Computed values

crystal, functional, shortest Mn-O distance to the leaving group in the reactant geometry [Å], longest Mn–O distance to the leaving group in the reactant [Å], overall Wiberg-Mayer bond order between the leaving ligand and the rest of the complex, Bader fragment charge of the leaving ligand before dissociation [e], ΔE_elec for dissociation into unrelaxed fragments [kJ/mol]
the gas-phase reaction Mn(OAc)2 → Mn(OAc) + OAc, PBE0-D3(BJ), 2.086, 2.090, 0.53, -0.75, 471